At the ωB97M-V/SMD//B3LYP-D4 with no outer waters level, aqueous [Cu(C2H4NO2)(H2O)] (distorted T-shaped, singlet, ligand bound by 1 O on N and 1 carbonyl O, protonated at amide N; ligand, in any protonation state: acetohydroxamate) shows an IAO charge on Cu of 0.72 e, an intrinsic atomic orbital charge on the acetohydroxamate ligand of -0.82 e, an IAO charge on the water ligand of 0.10 e and an IAO partial charge of the most positively charged hydrogen atom of 0.442 e.